Simulation summary

With HSE06, we obtain for MgY3Al2 (No. 123) a ΔE_f of -0.39 eV per atom.